Compound, Symmetry, System, Method, Remark, Largest spin moment on one atom [μB], Energy relative to the unstrained cell [meV/atom], "Uniaxial stress, positive in tension [GPa]"
VInCaF₆, "P312, #149", -2.25% uniaxial strain along [0001], PBEsol, doubtful: the cell isn't fully relaxed, 1.607, 0.799, -0.556